First-principles data

At the r²SCAN level, N on O's site in amorphous In-Ga oxide (In:Ga = 1:2) (at an O site originally bonded to Ga at 1.84 Å, Ga at 1.88 Å, In at 2.17 Å) (remark: a learned potential made the glass; not checked against measurements, and a related check on crystals missed; a single hole may be bound too weakly; one site in one model) shows an E_CBM - E(0/-1) of 0.63 eV and an E(0/-1) - E_VBM of 1.08 eV.
At the ωB97M-V//ωB97X-D3(BJ) level, gaseous SnMe4 (name: tetramethyltin) (remark: not checked against measurements) shows a vertical IP of 9.66 eV and an IP_ad of 8.62 eV.
According to rev-vdW-DF2, cyclo[C(CHCH)CHCHCHCHCH] adsorbed on Mo(111) has a closest C(ads)–Mo(surf) contact of 2.15 Å, a closest H(ads)–Mo(surf) contact of 2.14 Å and a longest C-C bond length in the adsorbate of 1.49 Å.
According to r²SCAN, the intrinsic stacking fault on (111) in GaN in F-43m (repeated every 44 Å) (remark: not checked against measurements; a shift away from the gap comes only from the repetition) has a theoretical bandgap narrowing of 0.014 eV, a valence band edge shift with respect to the perfect crystal of 0.028 eV and a conduction-band-edge shift with respect to the defect-free crystal, ΔE_CBM of 0.014 eV.
At the PBEsol level, tetragonal HfO2:Ge (P42/nmc, Ge at 18.8% of cations) (zero stress, one Hf26Ge6O64 special quasirandom structure (SQS)) (remark: not checked against measurements; the tetragonal cell is distorted, and is tetragonal only on average) shows a mean electronic dielectric constant of 5.01.
According to r2SCAN+rVV10, the reaction Si-O + H2O → Si-OH + H-O of one molecule with one Si-O bond in bridged organosilica glass (SiCOH) with 25% CH2 and 75% O bridges (simulated as Si32C16O48H32) (for one 1.63 Å Si–O bond chosen for its low-energy transition state, attacked Si coordinated by 4 O, leaving O by 2 Si, Si–O–Si angle 134°) (remark: the glass is a bond-switching model) has a zero-point energy correction to the pre-reaction complex energy (relative to the free gas and the empty glass) of 0.06 eV, a zero-point energy correction to the transition-state energy relative to the free gas and the empty glass of -0.01 eV and a change in zero-point energy on reaction (from the free molecule and the empty glass) of 0.10 eV.
At the r2SCAN+rVV10 level, the band of the Mo-N stretch of NH2 bonded to Mo (one mode per cell) at the reacting site after the step N-MoF5* + NH3 → N-MoF4(NH2)* + HF (earlier: MoF6 binds at N-H and loses F as HF; one surface proton had also moved) on β-Si3N4(0001) surface terminated with 6.0 NH2 and 6.0 NH per nm² (1.5 nm² per periodic cell) (remark: the product may have lower forms; less sure, as it couples to atoms that were held) shows a contrib. of named motion to band of 63 %.
At the PBE0-D3(BJ) on r2SCAN+rVV10 geometries level, the reaction Si-O + NH3 → Si-NH2 + H-O of one molecule with one Si-O bond in borophosphosilicate glass with three B and two P to 14 Si (modelled as Si28B6P4O75) (at one 1.61 Å bond picked as typical, with the attacked Si bonded to 4 O, and the leaving O to 2 Si at an angle of 150° to the bond) (remark: barely checked against measurements; the glass is a bond-switching model; other bonds change too; probably about 0.2 eV too low, to judge by coupled cluster on molecules; includes the molecule's move from another atom, where it may react more easily) shows a reaction barrier measured from the molecule's most stable state beside the bond of 2.21 eV.
At the scalar-relativistic r2SCAN level, the C–Ne pair (neutral atoms, isolated) (lowest electronic state found, unrestricted calculation) shows a N_α − N_β at R = 0.35 Å of 2, a N_α − N_β at R = 0.4 Å of 2, a N_α − N_β at R = 0.45 Å of 2, a N_α − N_β at R = 0.5 Å of 2, a N_α − N_β at R = 0.6 Å of 2 and a N_α − N_β at R = 0.7 Å of 2.
At the r2SCAN+rVV10 level, a surface Zn atom (bonded to 3 O, and to Cl of the adsorbate; level with the adsorbate-free surface's top heavy atom; one of 3 alike) beside the adsorbed product of the step MoO2Cl* → MoO2* + Cl* (earlier: MoO2Cl2 dissociates at its bond to Cl) on bare w-ZnO(10-10) (adsorbed at a surface density of 0.75 × 10¹⁴ per cm²) (remark: the product may have lower forms) shows a Zn-O bond length (min) of 1.97 Å, a d_max(Zn–O) of 1.99 Å and a Zn–Cl bond length to the adsorbate of 2.34 Å.
According to r2SCAN (VASP), As vacancy at the (111) intrinsic stacking fault in gallium arsenide GaAs in F-43m (charge state +1) (remark: not checked against measurements; uncertain by about 0.005 eV from the potential step across the fault) has a dopant segregation energy at the site closest to the fault plane, taken from the side of the polar fault with the lower dopant energy, negative values meaning segregation is favored of -0.088 eV.
According to rev-vdW-DF2//r2SCAN+rVV10, HfI4-adsorbed α-cristobalite SiO2 (101) surface, 4.9 single silanol groups/nm² (coverage 0.61 × 10¹⁴ cm⁻², molecular state) (remark: the same calculation in r2SCAN+rVV10 missed its lab check) has a ΔE_ads (negative means binding) of -0.86 eV.
At the HSE06 (relaxed in HSE06) level, N_O in amorphous In-Ga-Zn-O (In:Ga:Zn = 10:1:1) (remark: a learned potential made the glass; not checked against measurements, and a related check on crystals missed; the sites that gave a value needn't be typical) shows a std. dev. of ΔE_r among sites (O vacancy filling, reactant ½N2, charge state 0 to -1, Fermi level at the CB minimum) of 0.49 eV.
According to ωB97X-D3(BJ), the gas-phase proton-transfer reaction SiHCl3 + N2H4 → SiHCl2NHNH2 + HCl has a Si–Cl interatomic distance for the bond that reacts in the first reactant of 2.03 Å, a BO_Mayer(Si–Cl) of the reacting bond in reactant 1 of 1.22, a Hirshfeld partial charge on the Si atom of the first reactant of 0.35 e, a d(H–N) of the reacting bond in the second reactant of 1.02 Å and a Mayer bond index for the H-N bond that reacts in the second reactant of 0.99.
According to r2SCAN+rVV10, La–Sc co-doped polar o-phase HfO2 (Pca2_1) with La on 6.25% and Sc on 6.25% of cation sites, compensated by vacancies on 3.12% of O sites (zero stress, one Hf28La2Sc2O62 special quasirandom structure (SQS)) has a Q_Bader(La), mean of 2.12 e, a Q_Bader(Hf), mean of 2.72 e, a Q_Bader(Sc), mean of 2.14 e and a Q_Bader(O), mean of -1.36 e.
According to r2SCAN-D4//ωB97X-D3(BJ), the gas-phase EI fragmentation S2F10 + e⁻ → [SF5]⁺ + SF5 + 2e⁻ (parent molecule: disulfur decafluoride) (remark: not checked against measurements) has a thermodynamic energy threshold E_thr at 0 K of 11.21 eV.
At the scalar-relativistic ωB97M-V level, the He–Zr pair (neutral atoms, isolated) (lowest electronic state found, unrestricted calculation) (remark: unlike r2SCAN's) shows a N_α − N_β at R = 1.2 Å of 2, a N_α − N_β at R = 1.3 Å of 2, a N_α − N_β at R = 1.4 Å of 2, a N_α − N_β at R = 1.5 Å of 2, a N_α − N_β at R = 1.6 Å of 2 and a N_α − N_β at R = 1.8 Å of 2.
At the optB88-vdW//rev-vdW-DF2 level, an adlayer of NH2 on Si-terminated Mo3Si(110) (1.35 nm² cell) (remark: not checked against measurements; the surface itself rearranges; at best metastable in rev-vdW-DF2; a forced packing, past saturation) shows an average formation energy per adsorbate at a coverage of 17.7 nm⁻², relative to gas-phase NH3 and H2 of 0.26 eV.
At the r2SCAN+rVV10 level, sphalerite-structure GaN:Y (50 at.% of cations) (zero stress, one Ga24Y24N48 special quasirandom structure (SQS)) (remark: not checked against measurements) shows a ΔE relative to wurtzite of 136.4 meV per formula unit.
At the r²SCAN level, wurtzite Al0.75Sc0.25N with Mg on 6.25% of the cation sites and compensating vacancies on 2.08% of the N sites (stress-free, one quasi-random Al33Sc12Mg3N47 cell) (remark: the same calculation in r2SCAN+rVV10 missed its lab check) shows an ordinary component of the high-frequency dielectric tensor, E ⊥ c of 4.84 and a high-frequency dielectric constant parallel to the c axis of 5.11.
At the r2SCAN+rVV10//rev-vdW-DF2 level, N(CH3)2 on Si-precovered (17.6 nm⁻²), Si-terminated C54-TiSi2(111) (slab cell with a surface area of 1.36 nm²) (remark: the same calculation in rev-vdW-DF2 missed its lab check on clean surfaces; the surface itself rearranges; the layer rearranges into a lower form than its reference; the layer has a lower arrangement that the search missed; the search may have missed a lower arrangement of the layer) shows a ΔE_f (vs. CH4(g), NH3(g), H2(g)) of 0.81 eV and a ΔΔE_ads vs. clean surface (positive = weaker binding) of -0.33 eV.
According to r²SCAN, a single Si vacancy at the mixed Rh/Si-terminated RhSi(101) surface (MnP type) (surface atoms displaced to the lowest-energy structure found in the as-cut cell) (remark: this method missed its lab check on pure metals' adatoms; uses lower magnetic states in which it wasn't relaxed) has a migration energy E_m for motion along [010] of 0.57 eV and a total activation energy of diffusion (E_form + E_mig) in the [010] direction, stoichiometric crystal at 300 °C of 1.44 eV.
According to HSE06+rVV10 on r2SCAN+rVV10 geometries, one Fe atom on free-standing monolayer 1H-WSe2 with two neighbouring empty Se columns (remark: not checked against measurements; assumes that the spin changes freely; leaving the opening costs more) has a through-sheet diffusion barrier from where the atom lands of 1.62 eV.
According to RPBE//rev-vdW-DF2, the reaction C2H4* → CH2CH* + H* on Ir(111) precovered with 7.8 CH per nm² (1.03 nm² cell) has an activation energy from the adsorbed reactant of 0.59 eV, a reverse barrier referenced to the products adsorbed separately of 0.54 eV and a transition-state energy relative to that on the clean surface, both referenced to the gas phase of 0.86 eV.